Simulation summary

Calculations on a neutral Co-site vacancy in CoFeCrSi in F-43m, #216 (32-atom cell) with PBE (remark: doubtful) yield a density of states within about 0.4 eV of the Fermi energy of 0.856 states/eV per atom, a spin polarization around the Fermi energy of 6.26 %, a total magnetization of the cell of 19.07 μ_B and a largest on-site spin moment of 2.320 μ_B.

Calculations on Ga-site Si in ordered Ga0.5In0.5Sb in P3m1, #156 (25% Si) with WC yield a density of states within about 0.4 eV of the Fermi energy of 0.195 states/eV per atom.

Calculations on a neutral Ru vacancy (site 1 of 3) in Ru3Ir5 in Amm2 (32-atom cell) with r2SCAN yield a density of states within about 0.4 eV of the Fermi energy of 0.957 states/eV per atom.

Calculations on Pb substituting for Ti (site 1 of 3) in Ti5SnN6 in C2/m (1 in 10) with r2SCAN+SOC yield a density of states within about 0.4 eV of the Fermi energy of 0.363 states/eV per atom.

Calculations on N-site O (site 2 of 3) in TiZrHfN3 in C2, #5 (1 in 15) with vdW-DF-cx yield a density of states within about 0.4 eV of the Fermi energy of 0.376 states/eV per atom.

Calculations on InGaScSb3 in I4mm with PBE yield a density of states within about 0.4 eV of the Fermi energy of 0.478 states/eV per atom.

With RPBE, we obtain for a neutral Ti-on-Zr antisite in ZrTiCSe in R3m (28-atom cell) a density of states within about 0.4 eV of the Fermi energy of 0.389 states/eV per atom.

With PBE, we obtain for a neutral Al-on-Co antisite defect in cobalt aluminide in P213, #198 (32-atom cell) (remark: doubtful: the average over energy may be far from the value at the Fermi level itself, and can even change the other way) a density of states within about 0.4 eV of the Fermi energy of 0.814 states/eV per atom.

With PBE, we obtain for TlBi2 in P6/mmm a density of states within about 0.4 eV of the Fermi energy of 0.441 states/eV per atom.

With PBE, we obtain for GaNb4Se8 in F-43m (remark: doubtful) a density of states within about 0.4 eV of the Fermi energy of 0.491 states/eV per atom.

Calculations on Co-site Zn in L11 PtCo (6.25% Zn) with PBEsol yield a density of states within about 0.4 eV of the Fermi energy of 1.100 states/eV per atom, a spin polarization around the Fermi energy of -59.81 %, a total magnetization of the cell of 30.71 μ_B and a largest on-site spin moment of 1.823 μ_B.

Calculations on Nb-site vanadium in NbSiAs in P4/nmm, #129 (1 in 8) with PBEsol yield a density of states within about 0.4 eV of the Fermi energy of 0.251 states/eV per atom.